First-principles data

Crystal & Space group & Case & expt. & Theory & Remark & Result \\
\hline
MgAgAs-type PtTiGe & - & - & - & DD-RSH-CAM & - & calculated smallest direct gap 2.439 eV \\
HgIr3V2 & P4/mmm, No. 123 & - & - & GGA-PBEsol & - & mean density of states in a window of roughly ±0.2 eV centred on EF 0.927 states/eV per atom \\
SnSrSe2 & Cm, No. 8 & - & - & GLLB-SC & - & calculated band gap Eg 0.9 eV \\
Ag2Mn3Ru & Pm, No. 6 & - & - & GAM & doubtful: it includes the strain energy of another functional's geometry & formation enthalpy 0.3 eV/atom \\
PbSrTi2O6 & P4/mmm & - & - & HSE & - & calculated smallest direct gap 3.398 eV \\
Sn2PdSr & Pnma, No. 62 & - & - & GGA-PBEsol & - & formation enthalpy -0.7 eV/atom \\
InIrS4 & P2/m, No. 10 & constrained to the IrAuS4 lattice & - & GGA-PBEsol & - & bulk modulus B0 50 GPa \\
Zn3Pt2La & P6/mmm, No. 191 & - & - & PBEsol+SOC & doubtful & mean density of states in a window of roughly ±0.2 eV centred on EF 0.455 states/eV per atom \\
pseudobrookite-type Ti2MgO5 & - & +1.6% (010) biaxial strain, out-of-plane dimension fixed & - & r²SCAN & - & energy difference ΔE with respect to the unstrained lattice 6.725 meV atom⁻¹; average in-plane stress (σxx + σyy)/2 (tensile > 0) 6.182 GPa \\
Ir2UGe2 & I4/mmm, No. 139 & - & - & optB86b-vdW & not the ground state & mean density of states in a window of roughly ±0.2 eV centred on EF 1.616 states/eV per atom; spin polarisation in the vicinity of the Fermi level 66.80 %; maximum local spin moment 1.986 Bohr magnetons \\
W5Al2 & R-3m, No. 166 & - & - & PET-MAD-S 1.6 (machine-learned potential) & - & C44 61.62 GPa; Voigt-Reuss-Hill Poisson ratio ν_VRH 0.307; vL (polycrystal) 4.642 km/s; polycrystalline shear wave velocity 2.451 km/s; Debye characteristic temperature from elastic data 326.7 K \\
Nb5B6 & Cmmm, No. 65 & - & - & LAK & - & calculated band gap Eg 0.0 eV \\
AlFe3 & I4/mmm, No. 139 & - & AlFe3 (Fm-3m): band gap 0 eV (metallic, no gap) & PBEsol+DMFT & - & calculated band gap Eg 0.0 eV \\
Zr4HfN5 & I4/mmm, No. 139 & - & - & PET-OMat-S (machine-learned potential) & - & average volume per atom 12 Å^3/atom \\
MnAl & Pm-3m & +0.75% uniaxial strain along [111] & - & TM & - & average volume per atom 12 Å^3/atom \\
ULiO3 & R-3c, No. 167 & - & - & r2SCANh & - & average volume per atom 13 Å^3/atom \\